Calculated properties

* reaction in water in which HO₂⁻ oxidizes the Si-H bond of Si(GeH₃)₂(SiH₃)-H (a molecular model of SiGe), 3 further explicit waters, etchant at 1 mol/L, multistep oxidation: LC-ωPBE-D3(BJ)/SMD//B3LYP-D4 (remark: this method missed its lab check) free energy of activation ΔG_act (25 °C, max. rise from reactants or any prior minimum) 122.6 kJ mol⁻¹, log10 of the pseudo-first-order Eyring rate constant per bond in s⁻¹ at 25 °C and 1 mol/L etchant -8.7